## Al2Sc3YN6 (Pm)
PBEsol results
mean separation ⟨d⟩ between scandium and its 6 closest neighbors: 2.246 Å
mean separation ⟨d⟩ between aluminum and its 6 closest neighbors: 2.248 Å